## bcc Mo Σ3(110) twist GB with Cl solute, occupying Mo lattice sites, 1.19 solutes per nm²
r2SCAN results
shortest Cl-Mo distance: 2.43 Å
Bader charge of the Cl solute: -0.81 e
expansion normal to the boundary, relative to the clean one: 0.00 Å